Computed values

| compound | space group | case | functional | remark | formation energy [eV] |
|---|---|---|---|---|---|
| SnGe2Si5 | Pmm2 | neutral Ge vacancy (site 1 of 2), 32-atom cell, from the pure elements | GGA-PBEsol | - | 1.74 |
| trigonal Zn2Cu2Ca3Sb4 | P-3m1 | neutral point defect Zn(Cu), 44-atom supercell, referenced to the pure elements | HSE | doubtful: it includes the strain energy of another functional's geometry | 0.88 |
| monoclinic SnRh6Mg5 | C2/m | neutral point defect C(i), 36-atom supercell, referenced to the pure elements | r²SCAN | - | 1.77 |
| cubic ordered Mg0.25Zn0.75Se | P-43m | neutral point defect Va(Mg), 32-atom supercell, referenced to the pure elements | r2SCAN+rVV10 | - | 5.05 |
| Ca3CoRhO6 | R-3c | neutral Ca-on-Co antisite, 44-atom cell, from the pure elements | DFT-LDA | doubtful: it includes the strain energy of another functional's geometry | -5.05 |
| cubic RhFe4Cr | F-43m | neutral point defect Cr(Fe), 24-atom supercell, referenced to the pure elements | mBEEF | doubtful: it includes the strain energy of another functional's geometry | -0.50 |
| rhombohedral AgAu2RhMg4 | R-3m | neutral point defect Rh(Mg) (next to 3 Ag, 4 Au, 6 Mg and 1 Rh), 32-atom supercell, referenced to the pure elements | r²SCAN | doubtful | 1.33 |
| UIrGa5 | P4/mmm | neutral Ir vacancy, 28-atom cell, from the pure elements | r²SCAN | doubtful: it includes the strain energy of another functional's geometry | 2.43 |
| GeSi13C2 | Cm | neutral Si vacancy (site 4 of 10), 32-atom cell, from the pure elements | GGA-PBEsol | doubtful: a label or description may not fit the structure that was computed | 1.16 |
| cubic PdTlF3 | Pm-3m | neutral point defect Va(Tl), 40-atom supercell, referenced to the pure elements | r²SCAN | - | 1.80 |
| trigonal ordered Ga0.125Al0.875P | P3m1 | neutral point defect Va(P) (site 2 of 8), 48-atom supercell, referenced to the pure elements | WC | doubtful: it includes the strain energy of another functional's geometry | 4.01 |
| In4AlP4Sb | Imm2 | neutral Al interstitial, 30-atom cell, from the pure elements | SevenNet-l3i5 (machine-learned potential) | - | 1.89 |
| tetragonal SnNi2Ti2 | P42/mnm | neutral point defect Va(Ti) (7-fold site), 40-atom supercell, referenced to the pure elements | r2SCAN+SOC | doubtful: it includes the strain energy of another functional's geometry | 3.18 |
| monoclinic Mo2WTaSe8 | Cm | neutral point defect Mo(Se) (site 8 of 8), 24-atom supercell, referenced to the pure elements | r2SCAN+rVV10 | - | 3.99 |
| orthorhombic AlGa4In2Sb7 | Imm2 | neutral point defect Al(In), 28-atom supercell, referenced to the pure elements | PET-OMat-S (machine-learned potential) | - | -0.09 |
| rhombohedral GaZn2CuSe4 | R3m | neutral point defect Va(Zn) (site 1 of 2), 32-atom supercell, referenced to the pure elements | r²SCAN | - | 1.79 |
| tetragonal GaZn7Ca2 | P-4m2 | neutral point defect Va(Zn) (site 1 of 5), 30-atom supercell, referenced to the pure elements | PET-MAD-S 1.6 (machine-learned potential) | - | 0.74 |
| trigonal AlFe8Nb2Ta | P3m1 | neutral point defect Va(Nb) (next to 3 Al, 12 Fe and 1 Ta), 36-atom supercell, referenced to the pure elements | r²SCAN | - | 3.77 |
| trigonal SnWS4 | P-3m1 | neutral point defect S(W), 48-atom supercell, referenced to the pure elements | rVV10 | doubtful | 4.78 |
| HfTi2SnS8 | P2/m | neutral Hf interstitial, 24-atom cell, from the pure elements | rev-vdW-DF2 | - | -3.27 |
| In6GaAlN8 | Pm | neutral N vacancy (site 6 of 8), 32-atom cell, from the pure elements | r2SCAN+rVV10 | doubtful: it includes the strain energy of another functional's geometry | 1.87 |
| SrHfO3 | R-3c | neutral Sr vacancy, 30-atom cell, from the pure elements | r²SCAN | doubtful: the cell's symmetry or starting geometry may have kept it from a lower structure | 9.78 |
| tetragonal FeTa2B2 | P4/mbm | neutral point defect Va(B), 30-atom supercell, referenced to the pure elements | SevenNet-0 (machine-learned potential) | - | 2.11 |
| tetragonal Ga2Au2Y | I4/mmm | neutral point defect Y(Ga), 25-atom supercell, referenced to the pure elements | DFT-LDA | doubtful: it includes the strain energy of another functional's geometry | -0.25 |